First-principles data

compound  symmetry  system  functional  remark  result
SiOCH, modeled as methylated amorphous SiO₂ with 2.8 Si-CH₃ and 1.4 OH per nm²  -  reaction O-H* + CoCp2 → O-Co(C5H5)* + CpH (CoCp2 = bis(cyclopentadienyl)cobalt) at a full inhibitor layer of acetic acid (bound by AcOH + OH* → C2H3O2* + H2O; 0.7 per nm²), supercell area of 1.45 nm²  rev-vdW-DF2//r2SCAN+rVV10  not checked against measurements; one patch of a glass that a learned potential made; the slab may have a lower form  reaction energy from the separated reactants to the adsorbed products 0.38 eV; overall energy change of reaction from isolated reactants to isolated products 1.56 eV
Rh(CF₃C(O)CC(CF₃)O) adspecies on (111)-oriented Rh  -  -  rev-vdW-DF2  this method missed its lab check  formation energy (reference states: Rh(s), H₂O(g), CH₄(g), HF(g), H₂(g)) 10.19 eV
a free-standing (001) film of 6 cation layers cut from polar orthorhombic (Pca21) ZrO2  -  polar axis c, 1×2 cell, with 2 × (OH⁻ added on the positive face and H⁺ added on the negative face), doped with 1 Sr for Zr and 1 O vacancy per 53 Å² cell, dopants in the middle layers  LDA on r2SCAN+rVV10 geometries  not checked against measurements; sensitive to the arrangement of H; its sign can depend on which middle layer the dopants took  change in vacuum-level discontinuity on dopant incorporation (surface with positive polarization charge minus surface with negative polarization charge) -1.35 eV
normal spinel MgAl₂O₄  -  Mo_{Mg} center  DD-RSH-CAM  -  FWHM at 300 K of the luminescence from hole capture by a centre of charge +1 0.88 eV
GaN (wurtzite), Mg content 25% and Ta content 12.5% of cation sites  -  fully relaxed, one Ga₃₀Mg₁₂Ta₆N₄₈ SQS, uniform switching through the layered hexagonal (P6_3/mmc) structure  GGA-PBEsol  not checked against measurements  ferroelectric switching barrier 195.4 meV per formula unit; E_reversed − E_initial (dopants fixed in place) 1.4 meV per formula unit; P_s = ΔP/2 along the c axis 125.1 μC/cm2
W(110), with half a layer of O in threefold hollows (2×1)  -  band of the antisymmetric W-O stretch of O bonded to three W (the higher in wavenumber of 2 such; 8 modes per cell), simulation cell of 1.1 nm²  r2SCAN+rVV10  not checked against measurements  integrated IR absorption intensity per cell, polarised along the surface normal 0.0 km/mol
Si₀.₅Ge₀.₅(100)-(2×1) with the dangling bond of each dimer atom saturated by one Cl  -  reaction BCl3 → BCl2* + Cl* (with further changes of bonds, opening one of the surface's Si-Ge bonds), cell footprint 1.22 nm², gas pressure set to 10 Pa  transition-state theory on optB88-vdW//r2SCAN+rVV10  r2SCAN+rVV10 missed its lab check on sticking probabilities; one random arrangement of the alloy  Arrhenius activation energy of the surface reaction starting from the adsorbed state at 250 °C 1.67 eV; log10 of the rate constant from the adsorbed state in s⁻¹ at 250 °C -4.6; lg(r_f / s⁻¹) per site, reverse reaction excluded, T = 250 °C -13.4
wurtzite GaN with Ca on 8.33% of the cation sites and Zr on 8.33% of the cation sites  -  stress-free, one quasi-random Ga40Ca4Zr4N48 cell  r2SCAN+rVV10  -  cell volume normalized per cation site 24.14 Å^3; c/a ratio 1.600; average internal parameter u 0.3818
Mo(C₆H₆)₂ adsorbed on 4H-SiC(0001) with monolayer OH termination of the top Si atoms  -  non-dissociative adsorption, θ = 1.02 nm⁻²  HSE06-D3//r2SCAN+rVV10  not checked against measurements; the gap nearly closes, so it's sensitive to the cell and method; an idealized termination  adsorption energy, defined as E(adsorbate/surface) − E(surface) − E(free adsorbate) -0.61 eV
gas-phase EI fragmentation SnS₂ + e⁻ → [SnS]⁺ + S + 2e⁻  -  -  B2GP-PLYP-D3(BJ)//ωB97X-D3(BJ)  not checked against measurements  thermodynamic energy threshold E_thr at 0 K 11.46 eV
ZrO₂ (T phase, P42/nmc symmetry)  -  +2% biaxial strain relative to the polar phase's (111) plane, lowest-energy orientation for this phase  r2SCAN+rVV10  not checked against measurements  ε_∞ (mean) 5.07
reaction WOCl₄(g) + SiH₃N(CH₃)₂(g) → WO(N(CH₃)₂)Cl₃(g) + SiH₃Cl(g)  -  -  r2SCAN-D4//ωB97X-D3(BJ)  not checked against measurements  molar reaction enthalpy Δ_rH at T = 298 K -64.5 kJ mol⁻¹
diamond cubic Si  Fd3̄m, no. 227  Ag_{Si} center, charge state +1, free-carrier scattering neglected, defect concentration 1 × 10²⁰ cm⁻³  r2SCAN + T-matrix and Boltzmann transport  this method missed its lab check on dopants that give free carriers; may not be converged in the phonon mesh; rough, as its electronic state depends on the k-points; sensitive to a small gap between the defect's levels  κ_L (300 K, boundary MFP 20 nm) 11.5 W m⁻¹ K⁻¹; κ_L (300 K, boundary MFP 100 nm) 18.6 W m⁻¹ K⁻¹; κ_L (300 K, boundary MFP 1000 nm) 23.8 W m⁻¹ K⁻¹
gaseous MoH(O)(BH2O)Cl2  -  -  ωB97X-D3(BJ)  -  molecular dipole moment 1.39 D
chlorine loss from adsorbed SiH₃Cl (SiH₃Cl* → SiH₃* + Cl*) on the Mo/Si-terminated (110) slab of tetragonal MoSi₂  -  -  rev-vdW-DF2  it probably has a faster way to split  transition-state Si–Cl bond length for the bond being broken 2.78 Å; transition-state imaginary-mode wavenumber with immobile slab atoms, sign dropped 69 cm-1; net adsorbate charge at the transition state from Bader analysis -0.62 e; E_ZPE(TS) − E_ZPE(IS) -0.01 eV
O_i in a-In-Ga-Zn-O (In:Ga:Zn = 2:1:1)  -  site that at defect charge 0 hosts a peroxo group, with three O–In bonds of 2.25, 2.27 and 2.28 Å from one O and two of 2.15 and 2.59 Å from the other  HISS  a learned potential made the glass; not checked against measurements, and a related check on crystals missed; one site in one model  E_c − ε(0/−2) 1.73 eV; ε(0/−2) − E_v 1.66 eV